Calculations on HfTi$_{3}$Al$_{2}$ (#164) with optB88-vdW yield a density of states within about 0.4 eV of the Fermi energy of 1.011 states/eV per atom.
Calculations on ZrPt$_{2}$Se$_{4}$Te$_{2}$ (#156) with vdW-DF3-opt2 yield a density of states within about 0.4 eV of the Fermi energy of 0.280 states/eV per atom.
Calculations on N$_{\mathrm{O}}$ (site 1 of 3) in RuO$_{2}$ (#12) (site fraction 1/24) with r²SCAN yield a density of states within about 0.4 eV of the Fermi energy of 0.598 states/eV per atom.
With LDA, we obtain for neutral Se$_{\mathrm{Zr}}$ in WC-type ZrSe (#187) (54-atom supercell) a density of states within about 0.4 eV of the Fermi energy of 0.308 states/eV per atom.
Calculations on Ga$_{3}$AlN$_{2}$As$_{2}$ (#8) with LDA yield a density of states within about 0.4 eV of the Fermi energy of 0.131 states/eV per atom.
Calculations on Y$_{3}$LuSi$_{4}$ (#8) with r²SCAN yield a density of states within about 0.4 eV of the Fermi energy of 0.475 states/eV per atom, a G$_{H}$ of 70.94 GPa, a polycrystalline Young's modulus (Hill) of 170.4 GPa, an YSi–LuSi mixing energy (Cmcm endmembers as reference) of 7.188 meV per atom, a ν (Hill average) of 0.201 and a polycrystalline longitudinal elastic wave velocity v$_{l}$ of 5.922 km/s.
Calculations on Ag2Cu (C2/m) with PBEsol yield a density of states within about 0.4 eV of the Fermi energy of 0.293 states/eV per atom.
With PBEsol, we obtain for N$_{\mathrm{C}}$ in LaPt$_{2}$B$_{2}$C (#139) (site fraction 1/5) a density of states within about 0.4 eV of the Fermi energy of 0.367 states/eV per atom.
With HISS, we obtain for a neutral Rh-on-Pd antisite (next to 6 Pd and 6 Rh) in Rh2Pd7 (P-31m) (27-atom cell) a density of states within about 0.4 eV of the Fermi energy of 1.054 states/eV per atom.
With mTASK, we obtain for IrPdNi2Si2 (P4mm, no. 99) a density of states within about 0.4 eV of the Fermi energy of 0.338 states/eV per atom.
Calculations on neutral Hf$_{\mathrm{Nb}}$ in K$_{3}$HfNb$_{2}$O$_{9}$ (#164) (30-atom supercell) with r²SCAN yield a density of states within about 0.4 eV of the Fermi energy of 0.461 states/eV per atom.
Calculations on TiIrSi (#62) with BEEF-vdW yield a density of states within about 0.4 eV of the Fermi energy of 0.659 states/eV per atom.
Calculations on Zn$_{\mathrm{Ga}}$ (site 2 of 3) in Ca$_{2}$Pd$_{3}$AuGa$_{4}$ (#21) (site fraction 1/12) with HSE06 yield a density of states within about 0.4 eV of the Fermi energy of 0.400 states/eV per atom.
Calculations on Pt$_{\mathrm{Pd}}$ (site 2 of 2) in HfFePd$_{6}$ (#194) (site fraction 1/24) with r2SCAN+rVV10 yield a density of states within about 0.4 eV of the Fermi energy of 0.453 states/eV per atom, a spin polarization near the Fermi level of -21.00 %, a net spin magnetisation per cell of 17.05 μB and a highest spin magnetic moment among all atomic sites of 3.666 μB.
With SCAN, we obtain for neutral Al$_{\mathrm{Co}}$ in CoAl$_{5}$ (#140) (24-atom supercell) a density of states within about 0.4 eV of the Fermi energy of 0.335 states/eV per atom.
Calculations on Cu$_{2}$Ge (#129) with r²SCAN yield a density of states within about 0.4 eV of the Fermi energy of 0.319 states/eV per atom.
Calculations on Zn substituting for In (16-fold site) in Cu7In6 (R-3m) (1 in 24) with PBEsol yield a density of states within about 0.4 eV of the Fermi energy of 0.332 states/eV per atom.
Calculations on neutral V$_{\mathrm{In}}$ in La$_{3}$InSn$_{3}$ (#2) (28-atom supercell) with HSE06 yield a density of states within about 0.4 eV of the Fermi energy of 0.572 states/eV per atom.
With r2SCAN-L, we obtain for Cl$_{\mathrm{Te}}$ in ScPd$_{5}$Te (#123) (site fraction 1/4) a density of states within about 0.4 eV of the Fermi energy of 0.396 states/eV per atom.
Calculations on Pd$_{\mathrm{Au}}$ (next to 2 Au and 10 Cu) in Au$_{3}$Cu$_{13}$ (#38) (site fraction 1/6) with SOGGA yield a density of states within about 0.4 eV of the Fermi energy of 0.299 states/eV per atom.
With HSE06, we obtain for TiCoPdGa (#119) (remark: doubtful: the average over energy may be far from the value at the Fermi level itself, and can even change the other way) a density of states within about 0.4 eV of the Fermi energy of 0.199 states/eV per atom.
With HSE06, we obtain for neutral V$_{\mathrm{Al}}$ in CaPtZnAl$_{2}$ (#107) (25-atom supercell) a density of states within about 0.4 eV of the Fermi energy of 0.406 states/eV per atom.
With r2SCAN+rVV10, we obtain for neutral V$_{\mathrm{Co}}$ in CoCN$_{2}$ (#194) (32-atom supercell) a density of states within about 0.4 eV of the Fermi energy of 0.285 states/eV per atom.
With HSE06, we obtain for neutral V$_{\mathrm{Ni}}$ in Y$_{2}$IrNi$_{3}$ (#166) (24-atom supercell) a density of states within about 0.4 eV of the Fermi energy of 0.562 states/eV per atom.